DFT results

Task: estimate the r2SCAN result for MgPt₂ in Cmcm.
Answer: real part of the dielectric constant at a wavelength of 633 nm -5.5 and optical dielectric constant (imaginary part, 633 nm) 26

Q: What does r2SCAN give for WCo₇ in Fm-3m?
A: The real part of the dielectric constant at a wavelength of 633 nm is -5.2 and the optical dielectric constant (imaginary part, 633 nm) is 40.

Task: estimate the r2SCAN result for Ti₄Sb₂P in Pbam.
Answer: real part of the dielectric constant at a wavelength of 633 nm 2.6 and optical dielectric constant (imaginary part, 633 nm) 18

Task: estimate the r2SCAN result for Co (cobalt metal) in P6/mmm.
Answer: real part of the dielectric constant at a wavelength of 633 nm -17 and optical dielectric constant (imaginary part, 633 nm) 30